Simulation summary

BiIn2SbTe6 (space group Cm, no. 8) by PET-OMat-S+D3(BJ) (machine-learned potential) -> GH 11.18 GPa, Hill Young's modulus EH 30.56 GPa, Poisson's ratio (Voigt–Reuss–Hill average) 0.367
ordered Zr0.5Ti0.5Si (space group Pmn2_1, no. 31) by PET-OMAD-S (machine-learned potential) -> GH 93.03 GPa, Hill Young's modulus EH 228.9 GPa, Poisson's ratio (Voigt–Reuss–Hill average) 0.230, longitudinal sound speed in the polycrystalline material 7.219 km/s, speed of sound (shear waves, polycrystal) 4.272 km/s, Debye characteristic temperature from elastic data 560.3 K
ordered Al0.5Ga0.5As0.75Sb0.25 (space group Pmm2, no. 25) by DFT-PBEsol -> GH 37.63 GPa, Hill Young's modulus EH 94.71 GPa, highest Γ-point phonon frequency of the simulation cell 359.9 cm-1, alloy formation enthalpy from the Pmm2 parent compounds Al4As3Sb and Ga4As3Sb 3.973 meV per atom, Poisson's ratio (Voigt–Reuss–Hill average) 0.259, HV (empirical estimate) 5.682 GPa
Zn4CdHgS6 (space group Pm, no. 6) by MACE-MPA-0+D3(BJ) (machine-learned potential) -> GH 23.07 GPa, Hill Young's modulus EH 62.37 GPa, highest Γ-point phonon frequency of the simulation cell 327.0 cm-1, alloy formation enthalpy from the Pm parent compounds Cd5HgS6 and Zn5HgS6 6.999 meV per atom, Poisson's ratio (Voigt–Reuss–Hill average) 0.352, longitudinal sound speed in the polycrystalline material 4.508 km/s
W6C5 (space group C2/m, no. 12) by PET-MAD-S 1.6 (machine-learned potential) -> GH 178.9 GPa, Hill Young's modulus EH 460.9 GPa
Al5Ga7C3 (space group P1, no. 1) by SevenNet-l3i5 (machine-learned potential) -> GH 15.02 GPa, Hill Young's modulus EH 41.26 GPa, highest Γ-point phonon frequency of the simulation cell 1676 cm-1, alloy formation enthalpy from the R-3m parent compounds Ga4C and Al4C -34.28 meV per atom
ScInO3 (space group R3c, no. 161) by SevenNet-l3i5 (machine-learned potential) -> GH 64.54 GPa, Hill Young's modulus EH 170.7 GPa, C11 265.9 GPa, C12 137.3 GPa, C13 110.4 GPa, C33 211.1 GPa
TiPN3 (space group Amm2, no. 38) by DFT-PBE -> GH 62.51 GPa, Hill Young's modulus EH 167.6 GPa, Poisson's ratio (Voigt–Reuss–Hill average) 0.341, longitudinal sound speed in the polycrystalline material 9.152 km/s, speed of sound (shear waves, polycrystal) 4.500 km/s, Debye characteristic temperature from elastic data 639.8 K
LaSi2NbO8 (space group I-4m2, no. 119) by MACE-MPA-0 (machine-learned potential) -> GH 54.73 GPa, Hill Young's modulus EH 147.6 GPa, C11 268.4 GPa, C12 46.74 GPa, C13 122.9 GPa, C33 417.0 GPa
ordered BaHf0.5Zr0.5O3 (space group P4/mmm, no. 123) by r2SCAN+D3(BJ)-ATM -> GH 106.4 GPa, Hill Young's modulus EH 264.0 GPa, C11 307.2 GPa, C12 115.9 GPa, C13 86.66 GPa, C33 336.6 GPa
Hf3ZrO8 (space group P1) by MACE-MPA-0 (machine-learned potential) -> GH 88.56 GPa, Hill Young's modulus EH 231.7 GPa, highest Γ-point phonon frequency of the simulation cell 711.5 cm-1, alloy formation enthalpy from the P21/c parent compounds HfO2 and ZrO2 1.253 meV per atom, Poisson's ratio (Voigt–Reuss–Hill average) 0.308, longitudinal sound speed in the polycrystalline material 6.032 km/s
ordered Mg0.5Zn0.5Te0.875Se0.125 (space group Pm, no. 6) by PET-OMat-S+D3(BJ) (machine-learned potential) -> GH 13.97 GPa, Hill Young's modulus EH 37.77 GPa, highest Γ-point phonon frequency of the simulation cell 299.3 cm-1, alloy formation enthalpy from the P3m1 parent compounds MgZnSe2 and MgZnTe2 25.39 meV per atom